Within DD-PBE0 on HSE06 geometries, the vacancy-La pair (V_O–La_Hf) in zircon-type hafnium orthosilicate (charge 0, spin 1/2, about Cs symmetry, nucleus: Hf with 8 O at 2.09 to 2.27 Å, 3.62 Å from the atom with the most spin) (remark: this charge is never the stable one; the isotropic part lacks core polarization) is found to have an isotropic ¹⁷⁷Hf hyperfine coupling a of 24.7 MHz and an axial ¹⁷⁷Hf hyperfine coupling b (A∥ = a + 2b) of 2.08 MHz. The H-vacancy pair (H_i–V_Sb) in zinc-blende gallium antimonide (charge 0, atom: Ga with 3 Sb at 2.61 Å, 3.1 Å from the defect) was studied in HSE06 ΔSCF on r²SCAN geometries (remark: such values missed their lab check, which had only other elements; one k-point can split like atoms by about 0.3 eV), where its core-level Ga 2p binding-energy shift (relative to the perfect crystal) equals 0.45 eV. Within B3LYP-D4/C-PCM, the first transition state in the aqueous cleavage of the Si-O bond of SiF3-OAl(OH)3⁻ (a cluster model of a silicate of Al) by F⁻ (3 further explicit waters, etchant at 1 mol/L, associative path; at this point: Si-F forms) (remark: continuum solvation is poor at so high a charge) is found to have a Si-O distance (bond to the leaving group) of 1.559 Å, a magnitude of the imaginary frequency of 68 cm-1, a Si-F distance (forming bond) of 2.615 Å and an angle between the forming bond and the bond to the leaving group of 82 degrees. Within LAK on r²SCAN geometries, an O atom (bonded to 3 In and 1 Zn; 2.66 Å from the defect) at an O vacancy with one H 2.3 Å away (charge -1; as H on metal; the missing O was bonded to 2 In and 2 Ga; the metals nearest to the vacant site are In at 1.8 Å, Ga at 2.2 Å, In at 2.4 Å, Ga at 2.4 Å and In at 2.8 Å) in non-crystalline In–Ga–Zn oxide with [In]:[Ga]:[Zn] = 3:2:1 (remark: such values missed their lab check; a learned potential made the glass; metals trap two of the electrons, and in HSE06 such forms are almost never as stable as charge +1) is found to have a quadrupole coupling C_Q of ¹⁷O of 2.87 MHz. Within RPBE//r²SCAN+rVV10, the reaction Zr* + F* + SiBr4(g) → ZrBr* + SiFBr3(g) at a top Zr atom (originally bonded to 6 F) on amorphous form of ZrF4 (A = 1.39 nm² per surface cell) (remark: not checked against measurements; one site of one small amorphous model) is found to have a reaction energy of the ligand's uptake of -0.10 eV. The vacancy-F pair (V_Mg–F_O) in rock-salt magnesia (charge 0, spin 1/2, about C4v symmetry, nucleus: F with 5 Mg at 2.07 to 2.18 Å, part of the defect, 4.31 Å from the atom with the most spin) was studied in PBEsol on HSE06 geometries (remark: HSE06, which gave the structure, may spread the hole too far), where its net spin on the atom (in its Voronoi cell) equals 0.000 electrons. The F-C pair (F_O–C_O) in α-aluminium oxide (energetically preferred configuration in each charge state) was studied in HSE06 hybrid DFT (remark: the pair may not be bound; the spin is unsure; the supercell may bias an open shell's anisotropy; its two charges lie on unlike sites or axes; not checked against measurements), where its transition level above the valence band top at a hydrostatic volume change of -1.5% (+2/+1) equals 2.560 eV, its transition level above the valence band top at a hydrostatic volume change of +1.5% (+2/+1) equals 2.614 eV, its transition level above the valence band top at -2% biaxial strain in the (001) plane (+2/+1) equals 2.317 eV, its transition level above the valence band top at +2% biaxial strain in the (001) plane (+2/+1) equals 2.621 eV, its transition level above the valence band top at -1% strain under uniaxial stress along [100] in the most favourable orientation (+2/+1) equals 2.557 eV and its transition level above the valence band top at +1% strain under uniaxial stress along [100] in the most favourable orientation (+2/+1) equals 2.596 eV. The etch step *TaOCl2 + *Cl → TaOCl3(g) (the Ta is an adatom, and takes Cl from the terrace) on Ta(110) at a terrace loading of 0.8 Cl/nm² (A = 1.23 nm² per surface cell) was studied in r²SCAN+rVV10, where its zero-point correction to the activation barrier equals -0.02 eV and its zero-point correction to the reaction energy (to the separated products) equals -0.01 eV. the gas-phase ion-pair formation e⁻ + AsH(OiPr)2 → AsH(OiPr)⁻ + OiPr⁺ (rearranged) + e⁻ was studied in B2GP-PLYP-D3(BJ)//ωB97X-D3(BJ) (remark: not checked against measurements), where its thermochemical threshold energy at 0 K equals 7.83 eV. CH3CH2OH* dissociation to CH3CH2O* + H* on PF3/Ir(111) with 2.9 PF3 species/nm² (lateral cell area: 1.03 nm²) was studied in optB88-vdW//rev-vdW-DF2 (remark: not checked against measurements), where its reaction energy (each species adsorbed separately) equals 0.18 eV. An O atom (neighbours Ga at 1.80 Å (which has 4 O), Ga at 1.83 Å (4 O); 2.56 Å from the defect) at interstitial H (charge -1; as H on metal; nearest metals Ga at 1.7 Å, Zn at 1.9 Å, Ga at 2.5 Å, Ga at 2.6 Å and Ga at 3.2 Å) in non-crystalline In–Ga–Zn oxide with [In]:[Ga]:[Zn] = 1:4:1 was studied in r2SCAN meta-GGA (remark: not checked against measurements; a learned potential made the glass; usually not the lowest form at this charge; without the cell's charged background, about 0.2 eV higher per unit of positive charge; with the core hole its sign may differ), where its initial-state O 1s binding-energy shift (relative to its element's mean in the defect-free film) equals -0.66 eV and its initial-state O 1s binding-energy shift (relative to the same atom without the defect) equals -0.54 eV. Within RPBE//r²SCAN+rVV10, the etch step (*N)(*O)2SiF + HF(g) + H2O(g) → (*N)(*O)SiF2 + *OH + H2O(g) (HF breaking the Si-O back bond, with H2O as the proton's relay) on amorphous Si2N2O surface with 1.7 NH2/nm², 3.4 OH/nm² and 3.4 NH/nm² (reacting Si with initial Si–F 1.59 Å, Si–O 1.62 and 1.62 Å and Si–N 1.70 Å, 1.62 Å bond cleaved, 1.18 nm² supercell) (remark: not checked against measurements; a better way to the gas may need less; its edge-sharing tetrahedra may be unusually reactive; one patch of a glass that a learned potential made; one site of one small amorphous model; the surface is metastable, as it has a lower form) is found to have a desorption energy of the gaseous product of 0.27 eV. Within LAK on r²SCAN geometries, an O atom (bonded to 4 In at 2.12 to 2.62 Å) in amorphous InZnO_x (In/Zn = 5/1) (quenched sample no. 3, free of defects) (remark: such values missed their lab check; a learned potential made the glass) is found to have a quadrupole coupling C_Q of ¹⁷O of 3.46 MHz. AlCpCl adsorbed on Al/Cu-terminated η2-CuAl(001) (axes b < c < a) was studied in rev-vdW-DF2 (remark: this method missed its lab check), where its formation energy (against Al(s), CH4(g), HCl(g) and H2(g)) equals 3.56 eV. A Ti atom (in C6H18N3Ti; bonded to 3 N, and to As of the surface) of the adsorbed product of the step Ti(NMe2)4 → Ti(NMe2)3* + NMe2* on bare, unpassivated (110) GaAs (at a coverage of 0.74/nm²) was studied in HSE06 ΔSCF on r²SCAN+rVV10 geometries (remark: its lab check passed, but had no case like this; its calibration, in a metal, may not carry over; the product may have lower forms; less sure, as electrons probably drifted into a level that the hole pulls down; less sure for a transition metal in a compound), where its core-level Ti 2p3/2 binding energy (from the vacuum level of the adsorbate-free surface, calibrated to one measured line) equals 460.74 eV. An O atom (neighbours Zn at 1.97 Å (which has 4 O), Zn at 1.98 Å (3 O), Zn at 2.07 Å (4 O), In at 2.31 Å (5 O); 2.62 Å from the defect) at an O vacancy holding one H (charge +1; as H on metal; the missing O was bonded to 2 In and 2 Zn; nearest metals Zn at 1.9 Å, Zn at 2.2 Å, In at 2.4 Å, In at 2.4 Å and Zn at 3.1 Å) in amorphous InZnO_x (In/Zn = 1/3) was studied in LAK on r²SCAN geometries (remark: such values missed their lab check; a learned potential made the glass), where its quadrupole coupling C_Q of ¹⁷O equals 1.72 MHz and its field-gradient asymmetry η equals 0.68. A surface As atom (bonded to H, 2 Ga and In; 0.6 Å below the adsorbate-free surface's top heavy atom) beside reacted HBr (split into Br (on In) and H (on As)) on bare, unpassivated (110) In0.5Ga0.5As (at a coverage of 0.69/nm²) was studied in r²SCAN+rVV10 (remark: the alloy is an ordered stand-in; other products may be lower), where its bond length As-H equals 1.51 Å, its shortest bond length As-Ga equals 2.47 Å, its longest bond length As-Ga equals 2.51 Å and its bond length As-In equals 2.64 Å. Within r²SCAN-D4//ωB97X-D3(BJ), the dipolar dissociation (DD) channel e⁻ + Cr(CO)4(PF3) → [PF3]⁻ + [Cr(CO)4]⁺ + e⁻ (gas phase) (remark: not checked against measurements; a ground state's spin is unsure) is found to have a thermochemical threshold energy at 0 K of 9.52 eV. The band of the bend of NH bonded to three Al (the 4th highest in wavenumber of 4 such; one mode per cell) at the reacting site after the step N-H* + HfCl4 → N-HfCl3* + HCl on AlN(10-10) fully covered with Al–NH2 and N–H groups (one adsorbate per top-layer Al or N) (A_cell = 0.9 nm²) was studied in rev-vdW-DF2 (remark: not checked against measurements; the product may have lower forms), where its infrared intensity (per cell, field normal to the surface) equals 3.1 km/mol. the HF-assisted oxidation by H2O2 in water of the Ge-Si bond in a GeH(SiH3)(OH)-SiH3 cluster representing SiGe (+3 explicit H2O, [etchant] = 1 mol/L, preassociated, alternative to the lowest path, stepwise oxidation) was studied in ωB97M-V/SMD//B3LYP-D4 (remark: this method missed its lab check; ωB97M-V's barriers for Ge and SiGe are far above those from measured etch rates), where its Gibbs energy barrier at 25 °C (largest rise from the reactants or any minimum reached first) equals 82.6 kJ/mol. The band of the O-H stretch of OH bonded to Hf (one mode per cell) at the reacting site after the step O-HfI3* + H2O → O-HfI2(OH)* + HI (earlier: HfI4 binds at O-H and loses I as HI) on α-cristobalite SiO2(101) with a single-silanol density of 4.9 nm⁻² (A_cell = 1.6 nm²) was studied in DFT (PBEsol) (remark: not checked against measurements; the product may have lower forms; rough, from few k-points), where its infrared intensity (per cell, summed over both in-plane directions) equals 71 km/mol. Within rev-vdW-DF2, inward H diffusion at W(100) (1.2 H atoms/nm², from the lowest-energy site within 2.15 Å below the surface to the lowest-energy site at a depth of 2.15–4.3 Å) (remark: this method missed its lab check) is found to have an overall barrier (without zero-point energy) of 0.42 eV, a zero-point correction to the barrier of -0.04 eV and a rate prefactor (300 °C) of 9.7e+12 s⁻¹. Re migration by the vacancy mechanism in Nb4N3 in I4/mmm (on Nb's site, paired with a vacancy of Nb, rich limits set by the pure elements or spontaneous vacancies, ignoring other compounds) was studied in RPBE on r²SCAN geometries (remark: the same calculation in r2SCAN missed its lab check; diffusion in real samples may be far faster), where its activation energy of diffusion with equilibrium vacancies (Nb-rich) equals 4.69 eV and its activation energy of diffusion with equilibrium vacancies (N-rich) equals 3.32 eV. Within HSE06//r²SCAN+rVV10, the removal of one surface atom as GaF3(g) on HF-loaded (6.1 per nm²) GaN(10-10) with one NH2 bound to each top Ga and one H bound to each top N (A = 0.99 nm² per surface cell) (remark: not checked against measurements; an upper bound) is found to have a removal energy (at the easiest site found, with any ligands taken from the surface) of 4.05 eV.